First-principles data

[r²SCAN] Ir7Mg in Fm-3m: shear elastic modulus = 186 GPa, tensile modulus = 468 GPa, Poisson's ratio (μ) = 0.26, mass density = 19.9 g/cm^3, inverse volume compressibility = 323 GPa, AU = 0.37
[r²SCAN] Ni2MgLa2 in P4/mbm: La 5d contribution to N(EF) in states per eV per La atom = 0.93, La 4f contribution to N(EF) in states per eV per La atom = 0.090, Ni 3d contribution to N(EF) in states per eV per Ni atom = 0.34
[r²SCAN] Sn4Pd2CeSr in Amm2: average volume of strontium atoms by Bader partitioning = 20.2 Å^3, average volume of cerium atoms by Bader partitioning = 24.2 Å^3, average volume of palladium atoms by Bader partitioning = 23.6 Å^3, average volume of tin atoms by Bader partitioning = 28.3 Å^3
[r²SCAN] Mo3Hf2B4 in Pnma: occupation n_5d per Hf atom = 2.9, mean energy of the filled hafnium 5d states measured from the Fermi level = -3.10 eV, occupation n_4d per Mo atom = 5.1, mean energy of the filled molybdenum 4d states measured from the Fermi level = -3.22 eV, occupation n_2p per B atom = 2.5, mean energy of the filled boron 2p states measured from the Fermi level = -3.82 eV
[r²SCAN+rVV10] Bi2Sb3 in Cm: maximum ρλ over the transport axes = 488 ×10⁻¹⁶ Ω m²
[r²SCAN] YPd6Cu6 in Immm: elastic constant C11 = 233 GPa, elastic constant C12 = 118 GPa, elastic constant C13 = 113 GPa, elastic constant C22 = 242 GPa, elastic constant C23 = 112 GPa, elastic constant C33 = 268 GPa
[r²SCAN] Zr3ScY2N6 in C2/m: unscreened intraband plasma energy = 5.96 eV, smallest principal value of unscreened ħω_p = 5.82 eV, energy of the lowest plasmon mode = 2.37 eV, width of the transparent region above the plasmon frequency = 0.45 eV, plasmonic FOM (−Re ε/Im ε) at 633 nm = 4.0, αs (opaque sample) = 31 %
[r²SCAN+rVV10] TlCaSBr in R3m: E(VB) − E(VB−1) = 0.69 eV
[r²SCAN] Zn4Ag5Ca2 in Fmmm: interband ε2 at 3 eV = 4.3, interband ε2 at 5 eV = 3.7
[r²SCAN] Na2Te2O5 in C2/c: formation energy relative to the convex hull = 0.0 meV/atom, cohesive energy of the solid = 3.77 eV/atom, mass density = 4.63 g/cm^3, E_form (SOC) = -1.437 eV/atom; vs measured: Na2Te2O5 (amorphous): density = 4.2 g/cm³
[r²SCAN+U] Cu2As2O7 in C2/m: occupation n_3d per Cu atom = 9.2, occupied Cu 3d band centre relative to the VBM = -2.90 eV, occupation n_4s per As atom = 0.5, occupied As 4s band centre relative to the VBM = -9.04 eV, occupation n_4p per As atom = 1.2, occupied As 4p band centre relative to the VBM = -5.09 eV
[r²SCAN+U] Am3Fe4SrO12 in Pm: occupation n_3d per Fe atom = 5.7, mean energy of the filled iron 3d states measured from the Fermi level = -6.31 eV, occupation n_6d per Am atom = 1.2, mean energy of the filled americium 6d states measured from the Fermi level = -4.19 eV, occupation n_5f per Am atom = 6.1, mean energy of the filled americium 5f states measured from the Fermi level = -1.08 eV
[r²SCAN] Cu4Y in I4/mmm: average Y Bader charge = 1.70 e, average Cu Bader charge = -0.42 e
[r²SCAN] NdCu4P2 in Pnnm: colour parameter L* = 75, CIELAB a* = 1, b* (CIELAB color) = 2, colour coordinate C* (CIELAB) = 2
[r²SCAN] SrPd2Ga2 in P4/nmm: compression modulus = 87 GPa
[r²SCAN+rVV10] ZnKRb2Cl5 in I4/mcm: conduction-band effective mass parallel to the ab plane = 0.47 m_0, effective electron mass in the c direction = 0.44 m_0
[r²SCAN+rVV10] Cm2Se2S in Cmcm: ⟨q_Bader⟩(Cm) = 1.80 e, average Se Bader charge = -1.18 e, average S Bader charge = -1.24 e
[r²SCAN] cryolite-type ScNa3F6: calculated minimum vertical gap between the valence and conduction bands = 7.97 eV
[r²SCAN] CeAcVN4 in Cmcm: average volume of cerium atoms by Bader partitioning = 17.1 Å^3, average volume of actinium atoms by Bader partitioning = 20.3 Å^3, average volume of vanadium atoms by Bader partitioning = 7.0 Å^3, average volume of nitrogen atoms by Bader partitioning = 13.3 Å^3
[r²SCAN+rVV10] HfPbBr6 in C2/m: valence-band density-of-states effective mass = 2.5 m_0, effective density of states in the valence band at 300 K = 9.6e+19 cm⁻³, E(VB) − E(VB−1) = 0.23 eV
[r²SCAN] Ru2GeAs in Pmc21: compression modulus = 201 GPa
[r²SCAN+rVV10] Ca4S3Cl2 in C2/m: average volume of calcium atoms by Bader partitioning = 13.3 Å^3, average volume of sulfur atoms by Bader partitioning = 35.1 Å^3, average volume of chlorine atoms by Bader partitioning = 33.2 Å^3
[r²SCAN] GaIr2SrSi in P4/nmm: total DOS at the Fermi energy calculated with SOC = 0.34 per eV per atom
[r²SCAN] LaCa in P4/nmm: elastic constant C11 = 42.0 GPa, elastic constant C12 = 2.4 GPa, elastic constant C13 = 15.6 GPa, elastic constant C33 = 30.0 GPa, elastic constant C44 = 18.8 GPa, elastic constant C66 = 6.3 GPa